a-Ta₂O₅ with chemisorbed Ru(CO)₃(tmm·H) (OH: 4.7 nm⁻², bound through O, formed from Ru(tmm)(CO)₃ + O-H*), reaction Ru(CO)3(tmm·H)* + H2 → Ru(CO)2(tmm·H)(H2)* + CO, surface cell area 1.27 nm² | r2SCAN+rVV10 (remark: one patch of a glass that a learned potential made; the slab has a lower form) | Ru-H distance in the product between the atoms that were meant to bond 2.02 Å